Computed values

loss of one H atom from adsorbed CH2C(C)C to the Ru(10-15) surface, leaving CHC(C)C* and H* | rev-vdW-DF2 | C-H bond length in the transition state (breaking bond): 1.72 angstrom | rigid-slab imaginary frequency at the first-order saddle point, given as a positive number: 870 cm⁻¹ | net Bader charge of the adsorbate at the transition state: -1.38 e | zero-point energy correction to the forward activation energy: -0.20 eV
the reaction cyclo[C(CH)CHCHCHCH]* → cyclo[C(C)CHCHCHCH]* + H* on Rh(111) | rev-vdW-DF2 | C-H bond length in the transition state (breaking bond): 1.58 angstrom | rigid-slab imaginary frequency at the first-order saddle point, given as a positive number: 809 cm⁻¹ | net Bader charge of the adsorbate at the transition state: -0.39 e | zero-point energy correction to the forward activation energy: -0.13 eV
loss of one H atom from adsorbed CH2CHC(O)CHCCC to the Ir(211) surface, leaving CH2CC(O)CHCCC* and H* | rev-vdW-DF2 (remark: the barrier may be far too high, as the path may not begin at the reactant's lowest pose) | C-H bond length in the transition state (breaking bond): 1.44 angstrom | rigid-slab imaginary frequency at the first-order saddle point, given as a positive number: 673 cm⁻¹ | net Bader charge of the adsorbate at the transition state: -0.85 e | zero-point energy correction to the forward activation energy: -0.15 eV
step in which adsorbed CH3 and adsorbed O react to give adsorbed CH2 and adsorbed OH on Mo(111) | rev-vdW-DF2 | C-H bond length in the transition state (breaking bond): 1.47 angstrom | d(H–O) at the transition state for the incipient bond: 1.28 angstrom | rigid-slab imaginary frequency at the first-order saddle point, given as a positive number: 1514 cm⁻¹ | net Bader charge of the adsorbate at the transition state: -1.50 e | zero-point energy correction to the forward activation energy: -0.13 eV